Relaxed structures from a DFT study of a free-standing (100) film of 8 cation layers cut from tetragonal (P42/nmc) ZrO2; indexed on a 3.6 × 3.6 × 5.2 Å cell, with 3 × (O added as a peroxide) on each face per 37 Å² cell

They can include metastable forms, forms that only their symmetry keeps from distorting, and reference structures, such as a clean host or a free molecule. Many lattices were held, and may come from another functional. Learned potentials proposed many of the starting structures, and made any amorphous part.

A film (38 O and 16 Zr atoms), relaxed in r2SCAN+rVV10:
54
Lattice="5.2038 0 0 0 7.1895 0 0 0 29.5" pbc="T T F"
O 1.401 4.735 7.007
O 1.41 1.122 7.334
O 3.98 2.648 7.54
O 1.153 5.507 8.24
O 4.016 1.502 8.43
Zr 2.482 3.735 8.414
O 3.711 5.476 8.546
O 1.38 1.921 8.561
Zr 2.493 7.161 8.596
Zr 5.011 5.362 10.091
O 3.723 3.482 10.221
O 1.113 3.698 10.209
O 1.075 7.053 10.167
O 3.708 0.112 10.349
Zr 5.129 1.814 10.277
O 1.514 1.768 11.909
Zr 2.599 3.588 12.033
O 4.154 5.341 11.981
O 4.122 1.858 12.127
Zr 2.585 7.173 12.103
O 1.583 5.396 12.198
O 1.05 3.541 13.803
Zr 0.006 5.381 13.804
O 3.649 7.13 13.839
O 1.055 0.038 13.888
Zr 5.192 1.788 13.877
O 3.657 3.661 13.869
O 4.149 1.729 15.634
Zr 2.616 3.599 15.626
O 1.547 5.348 15.616
Zr 2.596 0.006 15.699
O 1.552 1.847 15.699
O 4.156 5.448 15.664
O 1.018 7.181 17.3
O 3.687 3.532 17.376
Zr 0.019 5.403 17.397
O 3.651 0.047 17.521
Zr 0.005 1.8 17.467
O 1.091 3.619 17.595
Zr 2.683 3.573 19.227
O 4.104 5.277 19.155
O 1.497 1.689 19.294
O 4.091 1.905 19.281
O 1.534 5.525 19.335
Zr 2.806 0.024 19.416
O 1.23 3.468 20.942
Zr 0.119 5.417 20.905
O 4.106 7.102 20.959
Zr 0.132 1.652 21.086
O 3.798 3.887 21.071
O 1.46 7.068 21.263
O 3.837 2.74 21.958
O 1.2 4.267 22.169
O 1.216 0.656 22.493

A film (38 O and 16 Zr atoms), relaxed in r2SCAN+rVV10:
54
Lattice="5.2038 0 0 0 7.1895 0 0 0 28.8" pbc="T T F"
O 1.358 1.126 7.019
O 4.523 4.493 7.043
O 1.862 5.447 7.026
Zr 2.92 3.646 7.929
O 1.3 2.225 7.99
O 4.256 5.578 8.006
O 3.837 1.702 8.114
Zr 2.598 7.162 8.157
O 1.635 5.197 8.457
O 1.137 0.121 9.742
Zr 5.102 1.807 9.727
O 3.65 3.728 9.813
O 3.749 7.058 9.943
Zr 0.007 5.369 10.024
O 0.954 3.514 10.162
O 4.142 1.84 11.605
O 1.538 5.467 11.613
Zr 2.624 0.033 11.707
Zr 2.566 3.58 11.69
O 4.14 5.324 11.776
O 1.588 1.749 11.85
Zr 5.181 1.825 13.444
O 3.661 0.036 13.488
O 3.602 3.533 13.508
O 1.034 3.619 13.464
Zr 0.005 5.387 13.549
O 1.026 7.172 13.53
O 1.558 1.765 15.336
O 4.194 1.85 15.292
O 4.137 5.348 15.312
O 1.568 5.403 15.269
Zr 2.589 7.188 15.251
Zr 2.616 3.56 15.356
O 1.004 3.635 16.948
O 3.659 0.058 17.024
Zr 0.028 1.805 17.11
Zr 5.173 5.352 17.093
O 3.655 3.545 17.195
O 1.057 7.107 17.188
O 1.642 1.871 18.638
Zr 2.589 0.016 18.776
O 4.05 5.516 18.859
O 4.149 1.656 18.987
Zr 2.698 3.577 19.075
O 1.459 5.262 19.058
O 0.963 0.187 20.344
Zr 0 5.413 20.643
O 3.965 3.682 20.686
O 1.299 3.158 20.812
O 3.545 6.996 20.794
Zr 4.882 1.738 20.87
O 3.279 0.891 21.757
O 1.24 4.259 21.781
O 0.736 7.126 21.775

A film (38 O and 16 Zr atoms), relaxed in r2SCAN+rVV10:
54
Lattice="5.2038 0 0 0 7.1895 0 0 0 29.6" pbc="T T F"
O 2.789 2.391 7.009
O 2.965 5.508 7.805
O 3.493 1.721 8.127
O 0.43 4.636 8.338
O 0.421 6.108 8.357
Zr 2.356 3.438 8.701
Zr 2.255 0.126 8.835
O 1.053 1.806 8.964
O 3.04 5.379 9.274
Zr 5.06 5.361 10.278
O 3.684 0.343 10.394
O 3.703 3.301 10.404
Zr 0.017 1.831 10.735
O 1.116 3.772 10.698
O 1.123 7.013 10.66
O 4.125 5.405 12.126
O 1.513 1.79 12.235
Zr 2.609 3.639 12.338
Zr 2.64 7.181 12.339
O 4.073 1.826 12.513
O 1.636 5.427 12.655
O 1.112 3.525 14.105
Zr 0.036 5.411 14.115
O 3.709 7.054 14.125
O 1.118 0.097 14.199
Zr 0.04 1.81 14.198
O 3.718 3.772 14.15
O 4.147 1.789 15.901
Zr 2.658 3.633 15.933
O 1.55 5.366 15.857
O 1.573 1.857 16.035
O 4.17 5.458 16.003
Zr 2.618 7.185 15.952
O 1.059 7.16 17.626
Zr 0.046 1.797 17.717
O 3.686 3.585 17.717
O 3.678 0.102 17.776
O 1.087 3.635 17.847
Zr 0.017 5.4 17.75
O 1.556 1.709 19.462
O 4.182 5.414 19.549
O 4.149 1.91 19.574
Zr 2.616 3.596 19.572
O 1.618 5.458 19.566
Zr 2.751 7.171 19.62
Zr 0.15 1.864 21.214
O 1.318 3.529 21.26
Zr 0.177 5.284 21.34
O 4.071 7.086 21.307
O 1.454 0.189 21.41
O 3.958 3.547 21.361
O 4.029 0.868 22.393
O 1.435 6.398 22.485
O 4.059 4.352 22.591

A film (38 O and 16 Zr atoms), relaxed in r2SCAN+rVV10:
54
Lattice="5.2038 0 0 0 7.1895 0 0 0 29.8" pbc="T T F"
O 1.364 1.16 7.006
O 1.442 4.757 7.324
O 3.983 6.266 7.561
O 1.139 1.958 8.226
Zr 2.462 0.166 8.398
O 4.039 5.099 8.418
O 3.701 1.886 8.541
Zr 2.501 3.585 8.589
O 1.403 5.517 8.578
Zr 5.004 1.781 10.085
O 1.106 0.132 10.168
O 1.095 3.456 10.196
O 3.726 7.081 10.226
O 3.706 3.726 10.329
Zr 5.126 5.419 10.279
O 1.515 5.406 11.881
O 4.143 1.8 11.969
Zr 2.613 7.185 12.016
Zr 2.553 3.573 12.08
O 4.12 5.419 12.128
O 1.571 1.768 12.221
O 3.62 0.08 13.812
Zr 5.185 1.766 13.821
O 1.02 3.659 13.773
O 3.656 3.533 13.871
Zr 5.154 5.422 13.9
O 1.052 7.133 13.924
O 1.485 1.871 15.58
Zr 2.561 3.582 15.589
O 4.079 5.537 15.646
Zr 2.565 0.01 15.684
O 4.1 1.657 15.68
O 1.492 5.307 15.707
O 0.951 0.021 17.141
O 3.723 3.612 17.288
Zr 5.156 1.772 17.46
Zr 5.196 5.417 17.465
O 1.083 3.563 17.559
O 3.669 7.177 17.67
O 1.481 1.601 19.142
Zr 2.581 3.608 19.061
O 1.483 5.55 19.099
O 4.119 2.117 19.404
O 4.1 5.077 19.401
Zr 2.746 7.137 19.525
O 4.766 7.155 20.528
O 1.546 3.584 20.836
Zr 0.348 1.902 20.965
Zr 0.244 5.214 21.103
O 2.178 0.693 21.447
O 2.17 6.411 21.466
O 4.312 3.495 21.674
O 4.84 0.095 21.997
O 5.014 4.165 22.794

A film (38 O and 16 Zr atoms), relaxed in r2SCAN+rVV10:
54
Lattice="5.2038 0 0 0 7.1895 0 0 0 30.2" pbc="T T F"
O 2.745 2.268 7.008
O 2.937 5.41 7.796
O 3.457 1.592 8.118
O 0.413 4.537 8.371
O 0.385 6.009 8.353
Zr 2.355 3.342 8.696
Zr 2.21 0.019 8.841
O 1.035 1.735 9.008
O 3.03 5.298 9.265
O 3.711 3.182 10.334
Zr 5.029 5.266 10.296
O 3.669 0.264 10.451
O 1.122 6.885 10.643
Zr 5.169 1.735 10.743
O 1.136 3.72 10.761
O 3.917 5.235 12.033
O 1.405 1.644 12.226
Zr 2.564 3.582 12.344
Zr 2.616 7.118 12.367
O 3.973 1.912 12.579
O 1.488 5.446 12.743
O 1.284 3.383 14.045
O 3.941 6.975 13.996
Zr 0.049 5.381 14.203
Zr 0.017 1.769 14.251
O 3.873 3.806 14.316
O 1.336 0.181 14.356
O 3.943 1.618 15.884
Zr 2.596 3.645 15.942
O 1.293 5.243 15.862
Zr 2.565 0.036 16.034
O 1.324 2.035 16.17
O 3.885 5.63 16.223
O 1.092 7.169 17.471
O 3.803 3.493 17.635
Zr 0.016 1.844 17.843
Zr 5.193 5.494 17.872
O 1.159 3.759 17.995
O 3.846 0.217 18.166
O 1.412 1.671 19.484
Zr 2.619 3.725 19.46
O 1.483 5.701 19.572
O 4.112 5.185 19.732
Zr 2.761 0.102 19.927
O 4.077 2.266 19.911
O 4.764 0.082 20.947
O 1.568 3.659 21.189
Zr 0.314 2.035 21.39
Zr 0.314 5.353 21.48
O 2.189 0.856 21.832
O 2.208 6.576 21.888
O 4.358 3.697 22.111
O 4.854 0.207 22.415
O 5.202 4.261 23.192

A film (38 O and 16 Zr atoms), relaxed in r2SCAN+rVV10:
54
Lattice="5.2038 0 0 0 7.1895 0 0 0 30.6" pbc="T T F"
O 2.526 1.247 7.011
O 3.427 4.736 7.254
O 3.781 1.201 7.804
O 0.853 5.682 8.153
Zr 2.815 3.059 8.302
O 0.941 4.258 8.465
O 3.422 5.189 8.662
Zr 2.36 7.082 8.739
O 1.507 1.721 9.288
O 4.1 2.986 9.818
Zr 5.069 5.049 10.138
O 3.876 0.051 10.306
O 1.276 6.631 10.564
Zr 0.122 1.599 10.754
O 0.976 3.642 11.206
O 3.614 4.978 11.606
Zr 2.782 6.938 12.168
O 3.885 1.913 12.376
O 1.342 1.359 12.45
Zr 2.457 3.534 12.586
O 1.673 5.521 13.175
O 4.261 6.842 13.567
Zr 5.068 1.679 14.124
O 3.956 3.842 14.277
O 1.311 3.254 14.372
Zr 0.19 5.408 14.563
O 1.009 0.24 15.087
O 3.612 1.562 15.516
Zr 2.794 3.585 16.039
O 3.913 5.737 16.231
O 1.355 5.151 16.325
Zr 2.465 0.124 16.479
O 1.661 2.15 17.035
O 4.278 3.469 17.426
Zr 5.062 5.455 18.015
O 3.946 0.443 18.152
O 1.285 7.078 18.228
Zr 0.183 2.053 18.434
O 1.015 4.013 18.997
O 3.579 5.347 19.394
Zr 2.729 0.199 19.85
O 3.885 2.36 20.039
O 1.282 1.753 20.295
Zr 2.47 3.937 20.464
O 1.505 6 20.784
O 4.115 0.078 21.314
Zr 4.969 1.906 21.861
O 0.837 3.796 21.955
O 3.558 4.727 22.131
Zr 0.221 5.929 22.302
O 3.471 3.306 22.454
O 1.189 0.599 22.795
O 0.847 4.265 23.357
O 5.139 0.553 23.589
